Simulation summary

Ti$_{3}$VO$_{8}$ (titanium vanadium oxide) [Cm, No. 8], (001) plane strained biaxially by -3% by mBJ => max. atomic spin moment m$_{s}$ 0.890 Bohr magnetons
Mn$_{3}$O$_{2}$F$_{4}$ [Pmn2$_{1}$, No. 31] by PBE => max. atomic spin moment m$_{s}$ 4.187 Bohr magnetons